Relaxed structures from a DFT study of the reaction SiH3CH3(g) + H* → SiH2CH3* + H2(g) (exchange with a surface group; the two bonds swap partners) at a surface Ge atom on H-covered Ge(110)

They can include metastable forms and reference structures, such as a clean host or a free molecule. Learned potentials proposed many of the starting structures, and made any amorphous part.

A slab (CGe60H30Si), relaxed in r2SCAN+rVV10 with the first 24 atoms held:
92
Lattice="12.0007 0 0 0 11.3144 0 0 0 27.5" pbc="T T F"
H 0 0.889 6
H 4 0.889 6
H 8.001 0.889 6
H 2 3.354 6
H 6 3.354 6
H 10.001 3.354 6
H 0 6.546 6
H 4 6.546 6
H 8.001 6.546 6
H 2 9.011 6
H 6 9.011 6
H 10.001 9.011 6
Ge 0 0 7.257
Ge 4 0 7.257
Ge 8.001 0 7.257
Ge 2 4.243 7.257
Ge 6 4.243 7.257
Ge 10.001 4.243 7.257
Ge 0 5.657 7.257
Ge 4 5.657 7.257
Ge 8.001 5.657 7.257
Ge 2 9.9 7.257
Ge 6 9.9 7.257
Ge 10.001 9.9 7.257
Ge -0.001 1.415 9.237
Ge 4 1.415 9.236
Ge 8 1.415 9.236
Ge 2 2.827 9.236
Ge 6 2.827 9.235
Ge 10 2.827 9.236
Ge -0.001 7.073 9.235
Ge 4 7.073 9.236
Ge 8 7.073 9.235
Ge 1.999 8.485 9.236
Ge 6 8.485 9.237
Ge 10 8.485 9.237
Ge 3.999 -0.001 11.227
Ge 8.001 0.002 11.23
Ge 11.999 0.001 11.229
Ge 2 4.242 11.228
Ge 6 4.242 11.225
Ge 10 4.242 11.228
Ge 0 5.658 11.226
Ge 4 5.658 11.227
Ge 8 5.657 11.225
Ge 1.999 9.9 11.227
Ge 6.001 9.899 11.229
Ge 9.999 9.899 11.23
Ge 4 1.413 13.22
Ge 8 1.418 13.223
Ge 11.998 1.416 13.223
Ge 1.999 2.827 13.221
Ge 5.998 2.829 13.217
Ge 10 2.833 13.225
Ge 0 7.073 13.218
Ge 3.999 7.073 13.22
Ge 7.999 7.065 13.221
Ge 2 8.487 13.22
Ge 6.001 8.484 13.222
Ge 9.998 8.482 13.223
Ge 2.001 4.258 15.193
Ge 5.991 4.252 15.192
Ge 10.004 4.262 15.201
Ge 0.003 5.646 15.191
Ge 3.999 5.645 15.192
Ge 7.992 5.634 15.195
Ge 2 9.916 15.193
Ge 6 9.914 15.193
Ge 9.998 9.914 15.195
Ge 4.001 11.299 15.193
Ge 7.999 11.3 15.194
Ge 11.999 11.298 15.193
H 4.001 0.882 16.446
H 8 0.882 16.448
H 11.998 0.878 16.448
H 5.977 3.345 16.435
H 2.001 3.362 16.447
H 10.017 3.358 16.448
H 3.999 6.541 16.445
H 0.015 6.55 16.439
H 7.978 6.551 16.434
H 1.999 9.019 16.445
H 6.001 9.018 16.447
H 9.998 9.018 16.45
H 9.976 6.268 18.008
H 7.916 3.996 18.119
H 10.68 4.948 18.943
C 9.913 5.724 18.952
Si 8.217 4.982 19.19
H 7.166 6.031 19.157
H 10.149 6.422 19.757
H 8.131 4.279 20.496

A slab (CGe60H30Si), relaxed in r2SCAN+rVV10 with the first 24 atoms held:
92
Lattice="12.0007 0 0 0 11.3144 0 0 0 27.5" pbc="T T F"
H 0 0.889 6
H 4 0.889 6
H 8.001 0.889 6
H 2 3.354 6
H 6 3.354 6
H 10.001 3.354 6
H 0 6.546 6
H 4 6.546 6
H 8.001 6.546 6
H 2 9.011 6
H 6 9.011 6
H 10.001 9.011 6
Ge 0 0 7.257
Ge 4 0 7.257
Ge 8.001 0 7.257
Ge 2 4.243 7.257
Ge 6 4.243 7.257
Ge 10.001 4.243 7.257
Ge 0 5.657 7.257
Ge 4 5.657 7.257
Ge 8.001 5.657 7.257
Ge 2 9.9 7.257
Ge 6 9.9 7.257
Ge 10.001 9.9 7.257
Ge 0.001 1.415 9.237
Ge 4.001 1.416 9.236
Ge 8.002 1.416 9.235
Ge 2.001 2.827 9.237
Ge 6.002 2.827 9.235
Ge 10.002 2.827 9.236
Ge 0.001 7.073 9.235
Ge 4.002 7.074 9.234
Ge 8.002 7.073 9.237
Ge 2.001 8.485 9.236
Ge 6.002 8.485 9.237
Ge 10.002 8.485 9.236
Ge 0.003 0.002 11.23
Ge 4.002 0.002 11.229
Ge 8.003 0.001 11.226
Ge 2.002 4.242 11.229
Ge 6.003 4.242 11.226
Ge 10.004 4.241 11.228
Ge 0.002 5.657 11.224
Ge 4.003 5.657 11.222
Ge 8.003 5.657 11.228
Ge 2.003 9.9 11.228
Ge 6.002 9.901 11.228
Ge 10.004 9.901 11.227
Ge 0.005 1.416 13.225
Ge 4 1.417 13.223
Ge 8.004 1.414 13.22
Ge 2.003 2.835 13.229
Ge 6.003 2.826 13.218
Ge 10.004 2.827 13.222
Ge 0.003 7.071 13.215
Ge 4.004 7.072 13.212
Ge 8.004 7.073 13.221
Ge 2.004 8.484 13.219
Ge 6.003 8.486 13.22
Ge 10.005 8.485 13.219
Ge 2.002 4.27 15.202
Ge 6.006 4.258 15.187
Ge 10.006 4.26 15.192
Ge 4.008 5.646 15.184
Ge 8.005 5.642 15.192
Ge -0.001 5.651 15.192
Ge 2.005 9.908 15.195
Ge 6.002 9.915 15.194
Ge 10.004 9.913 15.193
Ge 0.006 11.294 15.195
Ge 4.002 11.299 15.195
Ge 8.004 11.297 15.191
H 0.007 0.874 16.45
H 4 0.885 16.446
H 8.006 0.878 16.445
H 6.004 3.36 16.44
H 10.009 3.367 16.448
H 8.002 6.535 16.448
H 4.027 6.561 16.423
H 11.981 6.558 16.435
H 2.007 9.009 16.447
H 6.005 9.019 16.449
H 10.001 9.017 16.446
H 2.008 3.373 16.456
H 4.321 4.376 18.12
H 1.798 6.08 18.2
H 3.751 7.299 18.902
C 3.907 4.538 19.117
Si 2.907 6.112 19.19
H 3.29 3.673 19.365
H 4.739 4.573 19.823
H 2.31 6.287 20.539

A slab (CGe60H28Si), relaxed in r2SCAN+rVV10 with the first 24 atoms held:
90
Lattice="12.0007 0 0 0 11.3144 0 0 0 27.5" pbc="T T F"
H 0 0.889 6
H 4 0.889 6
H 8.001 0.889 6
H 2 3.354 6
H 6 3.354 6
H 10.001 3.354 6
H 0 6.546 6
H 4 6.546 6
H 8.001 6.546 6
H 2 9.011 6
H 6 9.011 6
H 10.001 9.011 6
Ge 0 0 7.257
Ge 4 0 7.257
Ge 8.001 0 7.257
Ge 2 4.243 7.257
Ge 6 4.243 7.257
Ge 10.001 4.243 7.257
Ge 0 5.657 7.257
Ge 4 5.657 7.257
Ge 8.001 5.657 7.257
Ge 2 9.9 7.257
Ge 6 9.9 7.257
Ge 10.001 9.9 7.257
Ge 0.001 1.416 9.235
Ge 4.001 1.415 9.237
Ge 8 1.417 9.235
Ge 2.002 2.828 9.235
Ge 5.999 2.829 9.236
Ge 10.001 2.827 9.235
Ge 0.001 7.072 9.236
Ge 4.001 7.07 9.243
Ge 7.999 7.073 9.234
Ge 2.001 8.482 9.234
Ge 6 8.483 9.235
Ge 10.002 8.482 9.234
Ge 2.003 4.245 11.225
Ge 5.997 4.242 11.229
Ge 9.998 4.249 11.22
Ge 0.001 5.659 11.228
Ge 4.001 5.663 11.247
Ge 7.997 5.66 11.226
Ge 2.001 9.895 11.226
Ge 6.001 9.897 11.225
Ge 10.003 9.896 11.225
Ge 0.001 11.313 11.223
Ge 4 11.31 11.227
Ge 8.003 11.31 11.222
Ge 3.999 1.404 13.224
Ge 8.006 1.413 13.209
Ge 11.996 1.429 13.203
Ge 2.004 2.826 13.211
Ge 6.002 2.813 13.211
Ge 9.998 2.837 13.209
Ge 0 7.071 13.224
Ge 8.001 7.07 13.221
Ge 1.997 8.488 13.225
Ge 6.004 8.487 13.222
Ge 10.001 8.485 13.221
Ge 4.002 7.078 13.254
Ge 11.984 0.013 15.174
Ge 5.991 4.248 15.172
Ge 2.019 4.258 15.179
Ge 10.002 4.257 15.187
Ge 0.009 5.632 15.19
Ge 7.995 5.633 15.187
Ge 1.969 9.935 15.183
Ge 6.006 9.92 15.19
Ge 9.999 9.925 15.187
Ge 3.992 11.288 15.202
Ge 8.001 11.31 15.185
Ge 4.011 5.667 15.25
H 8.003 0.894 16.437
H 11.987 0.907 16.43
H 2.002 3.35 16.426
H 5.999 3.364 16.437
H 9.999 3.353 16.435
H 0.01 6.529 16.446
H 8.001 6.531 16.438
H 1.901 9.05 16.438
H 6.04 9.02 16.44
H 10.011 9.037 16.446
H 3.996 0.875 16.452
Si 4.163 6.662 17.422
H 3.693 8.069 17.453
H 5.606 6.659 17.791
H 2.121 5.622 18.377
H 3.525 4.572 18.592
C 3.185 5.609 18.622
H 3.306 5.98 19.642
